First-principles data

[MACE-MPA-0+D3(BJ) (machine-learned potential)] La2OS2 [P4/nmm, #129]: ΔH_f = -2.77 eV per atom
[r²SCAN] NaSn2Te3 [Immm, #71]: ΔH_f = -0.48 eV per atom
[BEEF-vdW] WRu8 [I4/mmm, #139]: ΔH_f = 0.08 eV per atom
[r²SCAN] Ti2MnAu9 [P4/mmm, #123]: ΔH_f = -0.17 eV per atom
[HSE] ZnSiO3 [R3c, #161]: ΔH_f = -2.18 eV per atom [measured: ZnSiO3 (phase not stated): formation enthalpy = -306.95 kcal/mol (298 K)]
[SevenNet-l3i5 (machine-learned potential)] Cs2AuIrCl6 [Fm-3m, #225]: ΔH_f = -0.99 eV per atom
[MS1] Cr2FePtNi2 [P4mm, #99] (remark: doubtful: it includes the strain energy of another functional's geometry): ΔH_f = 0.04 eV per atom
[GGA-PBEsol] TiO [P-62m, #189]: ΔH_f = -2.69 eV per atom [measured: TiO (phase not stated): formation enthalpy = -519.7 kJ/mol, or -2.693 eV/atom (298 K)]
[MACE-MPA-0 (machine-learned potential)] ScRh2Ga4 [R-3m]: ΔH_f = -0.68 eV per atom
[r²SCAN-L] Fe4Co8In3Ga [Pm-3m, #221] (remark: doubtful: it includes the strain energy of another functional's geometry): ΔH_f = -0.02 eV per atom
[SCAN] MnCo2 [Fd-3m, #227] (remark: doubtful: it includes the strain energy of another functional's geometry): ΔH_f = -0.07 eV per atom
[PBEsol+D3(BJ)] SbGaS2Se [Cmc2_1, #36]: ΔH_f = -0.49 eV per atom
[r²SCAN+SOC] Hf2In2C [R-3m, #166]: ΔH_f = -0.65 eV per atom
[rev-vdW-DF2] Ti2ZnBr4 [C2/m]: ΔH_f = -1.08 eV per atom
[r²SCAN] C15 HfNi2 [Fd-3m]: ΔH_f = -0.47 eV per atom
[r²SCAN] Au3CoSn3 [R-3, #148]: ΔH_f = 0.11 eV per atom
[GGA-PBEsol] HfTiNbN3 [P3m1]: ΔH_f = -1.65 eV per atom
[GGA-PBEsol] Lu2WMo [P4mm]: ΔH_f = 0.14 eV per atom
[r²SCAN] Mg3TaAu4 [P4/mmm, #123]: ΔH_f = -0.42 eV per atom
[PBEsol+D3] In2Ga3As5 [Cm, #8] (remark: doubtful: it includes the strain energy of another functional's geometry): ΔH_f = -0.26 eV per atom
[MACE-MPA-0 (machine-learned potential)] Pt3Tl2SeS [R3m, #160] (remark: doubtful: it relaxed to a cell whose proportions differ from the given one's by over 8%): ΔH_f = -0.23 eV per atom
[r²SCAN] Zn6TiO8 [Fm-3m]: ΔH_f = -1.87 eV per atom
[WC] Sn2HgC3N6 [C2/m, #12] (remark: doubtful: it includes the strain energy of another functional's geometry): ΔH_f = 0.26 eV per atom
[GGA-PBEsol] V3BC3 [Imm2, #44]: ΔH_f = -0.11 eV per atom
[HSE] SrLaO4 [C2/m], C2/m order with 54% unlike pairs (remark: doubtful: it includes the strain energy of another functional's geometry): ΔH_f = -2.23 eV per atom
[SevenNet-0 (machine-learned potential)] Mg2CrTaN4 [P2/m, #10]: ΔH_f = -0.92 eV per atom
[PET-MAD-S 1.6 (machine-learned potential)] ScRh5Sb [P4/mmm, #123]: ΔH_f = -0.39 eV per atom
[SevenNet-l3i5 (machine-learned potential)] CaPb2Te3 [I4/mmm, #139]: ΔH_f = -0.82 eV per atom
[vdW-DF3-opt1] Sc2Rh4ZnAl [P4/mmm, #123]: ΔH_f = -0.97 eV per atom
[r²SCAN] Sb2AgTe4 [P3m1, #156] (remark: doubtful: it includes the strain energy of another functional's geometry): ΔH_f = 0.06 eV per atom
[r²SCAN+rVV10] C9H4BrN3S2 [P2_1/c, #14] (remark: doubtful: it includes the strain energy of another functional's geometry): ΔH_f = 0.07 eV per atom
[SevenNet-l3i5 (machine-learned potential)] Zr4Ti4CdAg3 [I4mm, #107]: ΔH_f = -0.10 eV per atom